DFT results

[r2SCAN+SOC] U4Co3PtSn2 (Amm2) (remark: doubtful: it includes the strain energy of another functional's geometry): mixing energy relative to U2Co2Sn and U2Pt2Sn in the P4/mbm structure = 30.71 meV atom⁻¹